formula & symmetry & system & expt. & functional & remark & result \\
\hline
MgNi5 & Cmmm, no. 65 & - & - & GGA-PBEsol & - & G_VRH 83.50 GPa; isotropic Young's modulus in the Voigt–Reuss–Hill (VRH) scheme 215.8 GPa; Poisson's ratio (Voigt–Reuss–Hill average) 0.292; polycrystalline longitudinal elastic wave velocity vl 6.011 km s⁻¹; isotropic aggregate VS 3.258 km s⁻¹; Debye temperature (elastic) 484.1 K \\
KHCl2 & R-3m & on the lattice of KHBr2 & - & r²SCAN & - & G_VRH 3.01 GPa; isotropic Young's modulus in the Voigt–Reuss–Hill (VRH) scheme 7.19 GPa; stiffness matrix element C11 6.78 GPa; stiffness matrix element C12 1.55 GPa; stiffness matrix element C13 1.36 GPa \\
HfTe2I2 & P-1, no. 2 & - & - & PET-MAD-S 1.6+D3(BJ) (machine-learned potential) & - & G_VRH 12.64 GPa; isotropic Young's modulus in the Voigt–Reuss–Hill (VRH) scheme 31.19 GPa; Poisson's ratio (Voigt–Reuss–Hill average) 0.234 \\
Co2Al2Si & P-3m1, no. 164 & - & - & MACE-MPA-0 (machine-learned potential) & - & G_VRH 95.44 GPa; isotropic Young's modulus in the Voigt–Reuss–Hill (VRH) scheme 243.9 GPa; stiffness matrix element C11 301.7 GPa; stiffness matrix element C12 137.9 GPa; stiffness matrix element C13 108.5 GPa; stiffness matrix element C33 332.4 GPa \\
HfNiGeSi & P4/nmm, no. 129 & - & - & MACE-MPA-0 (machine-learned potential) & - & G_VRH 78.50 GPa; isotropic Young's modulus in the Voigt–Reuss–Hill (VRH) scheme 194.7 GPa; stiffness matrix element C11 217.2 GPa; stiffness matrix element C12 75.80 GPa; stiffness matrix element C13 95.91 GPa; stiffness matrix element C33 159.5 GPa \\
RbTlP & C2/m, no. 12 & - & - & PET-MAD-S 1.6 (machine-learned potential) & - & G_VRH 15.43 GPa; isotropic Young's modulus in the Voigt–Reuss–Hill (VRH) scheme 38.43 GPa; Poisson's ratio (Voigt–Reuss–Hill average) 0.245; polycrystalline longitudinal elastic wave velocity vl 2.803 km s⁻¹; isotropic aggregate VS 1.628 km s⁻¹; Debye temperature (elastic) 172.1 K \\
W5Rh & P4/mmm, no. 123 & - & - & r²SCAN & doubtful & G_VRH 102.2 GPa; stiffness matrix element C11 420.6 GPa; stiffness matrix element C12 258.3 GPa; stiffness matrix element C13 250.2 GPa; Poisson's ratio (Voigt–Reuss–Hill average) 0.349; polycrystalline longitudinal elastic wave velocity vl 4.940 km s⁻¹ \\
MgVI4 & P2/m, no. 10 & - & - & BEEF-vdW & - & G_VRH 7.53 GPa; isotropic Young's modulus in the Voigt–Reuss–Hill (VRH) scheme 19.14 GPa; largest on-site spin moment 2.681 μB; Poisson's ratio (Voigt–Reuss–Hill average) 0.271 \\
Na3VTe4 & I-43m, no. 217 & - & - & PET-OMAD-S (machine-learned potential) & - & G_VRH 4.43 GPa; isotropic Young's modulus in the Voigt–Reuss–Hill (VRH) scheme 12.29 GPa; stiffness matrix element C11 26.42 GPa; stiffness matrix element C12 13.89 GPa; stiffness matrix element C44 3.51 GPa; Poisson's ratio (Voigt–Reuss–Hill average) 0.387 \\
2H-silicon carbide & - & - & SiC (phase not stated): shear modulus = 169 GPa (296 K, listed among synthetic fibers), Young's modulus = 410 GPa (ceramic, sintered) & MACE-MPA-0 (machine-learned potential) & - & G_VRH 161.7 GPa; isotropic Young's modulus in the Voigt–Reuss–Hill (VRH) scheme 388.9 GPa; stiffness matrix element C11 456.1 GPa; stiffness matrix element C12 132.9 GPa; stiffness matrix element C13 52.50 GPa; stiffness matrix element C33 572.8 GPa \\
Mg4Pt2GaPb & P-6m2 & - & - & MACE-MPA-0 (machine-learned potential) & - & G_VRH 26.99 GPa; isotropic Young's modulus in the Voigt–Reuss–Hill (VRH) scheme 72.78 GPa; stiffness matrix element C11 120.2 GPa; stiffness matrix element C12 92.52 GPa; stiffness matrix element C13 32.25 GPa; stiffness matrix element C33 165.4 GPa \\
AgCuHgHfS4 & I-4, no. 82 & - & - & PET-OMAD-S (machine-learned potential) & - & G_VRH 14.94 GPa; isotropic Young's modulus in the Voigt–Reuss–Hill (VRH) scheme 41.80 GPa; stiffness matrix element C11 83.74 GPa; stiffness matrix element C12 64.39 GPa; stiffness matrix element C13 61.51 GPa; stiffness matrix element C33 79.18 GPa \\